First-principles data

| crystal | symmetry | method | magnetization M [Bohr magnetons per atom] |
|---|---|---|---|
| ikunolite (Bi<sub>4</sub>S<sub>3</sub>) | - | rev-vdW-DF2 | 0.00 |
| Ag1 Ga1 S3 Zn1 | Cm | r2SCAN | 0.00 |
| Ga1 Na1 P1 | C2/m | HSE06 | 0.00 |
| Ga1 La2 N3 | C2/c | r2SCAN+rVV10 | 0.00 |
| Al1 Hf2 Si2 | P4/mbm | r2SCAN | 0.00 |
| As12 Sb4 Si7 Sn1 Zn8 | P1 | r2SCANh | 0.00 |
| Bi3(TeO6)(BO3) | P63 | r2SCAN | 0.00 |
| O32 Sb1 Sc15 Zn8 | R-3m | HSE06 | 0.00 |
| orthorhombic perovskite YScO<sub>3</sub> | - | HSE06 | 0.00 |
| Ge1 Li1 Sb1 Te3 | P1 | r2SCANh | 0.00 |
| ilmenite-type ZnTiO<sub>3</sub> | R-3 | optB86b-vdW | 0.00 |
| zinc-blende InSb | - | r2SCAN | 0.00 |
| C3 Cu2 S3 | P-1 | r2SCAN | 0.00 |
| Hf1 Pt2 Zn1 | Pmmn | r2SCAN | 0.00 |
| Ir1 Si1 Y1 | Pnma | r2SCAN+rVV10 | 0.00 |
| BaNi3Si2 | P63/mmc | PBEsol | 0.00 |
| Ac3 Pt8 Rb1 | R3m | r2SCAN | 0.00 |
| Ge2 Ni1 Y3 Zn3 | P-62m | r2SCAN | 0.00 |
| rhombohedral Al<sub>4</sub>C<sub>3</sub> | - | r2SCAN+rVV10 | 0.00 |
| Na1 S2 Sb1 | C2/m | r2SCAN | 0.00 |
| Be1 Cd7 Cu16 S32 Si8 | Cm | HSE06 | 0.00 |
| Hf3 N4 Sc1 | Pm-3m | PBEsol | 0.00 |
| corundum-type Ga<sub>2</sub>O<sub>3</sub> | - | B3LYP | 0.00 |
| HfGeTe4 | Cmc21 | vdW-DF3-opt2 | 0.00 |